Computed values

Task: estimate the MACE-MPA-0 (machine-learned potential) result for ZrHfCTe in P-3m1, no. 164.
Answer: bulk modulus 157 GPa

Task: estimate the vdW-DF2 result for the (101) facet of rubidium strontium antimonide (RbSrSb) in P4/nmm, no. 129 (film 9.3 angstroms in thickness).
Answer: ionization potential 2.22 eV

Task: estimate the HSE06 hybrid DFT result for intermetallic CaAu3Zn3(0001) in P6_3/m, no. 176 (film 4.2 angstroms in thickness).
Answer: ionization potential 3.75 eV

Q: What does vdW-DF-C09 give for zirconium aluminum silicide (ZrAl2Si) in I4/mmm, no. 139 (remark: doubtful: it includes the strain energy of another functional's geometry)?
A: The formation energy is -0.51 eV per atom.

Q: What does mBEEF give for Cd_Mg (10-fold site) in intermetallic Mg5YPt in Cmcm, no. 63 (1/30 substitution)?
A: The density of states within about 0.4 eV of the Fermi level is 0.462 states/eV per atom.

Task: estimate the r2SCAN meta-GGA result for Au3Ag2In in P2/m.
Answer: volume 18.1 Å³ per atom

Task: estimate the SG4 result for CaSbF6(10-10) in R-3, no. 148 (film 8.7 angstroms in thickness) (remark: doubtful: it includes the strain energy of another functional's geometry).
Answer: surface energy 0.13 J/m²

Q: What does DFT (PBEsol) give for Ce substituting for Zr in AlB2-type ZrB2 in P6/mmm (1 in 8)?
A: The density of states within about 0.4 eV of the Fermi level is 0.280 states/eV per atom.